Calculations on monoclinic ordered AuAlSe1.5S0.5 in No. 5 with r2SCAN yield an energy spacing of the two uppermost valence bands of 0.20 eV.

With r2SCAN+rVV10, we obtain for rhombohedral indium(III) bromide in No. 148 an energy spacing of the two uppermost valence bands of 0.00 eV.

With r2SCAN+rVV10, we obtain for triclinic C7H8N2O4 in No. 2 an energy spacing of the two uppermost valence bands of 0.14 eV.

With r2SCAN+rVV10, we obtain for C5H5NO2 in P212121 an energy spacing of the two uppermost valence bands of 0.00 eV.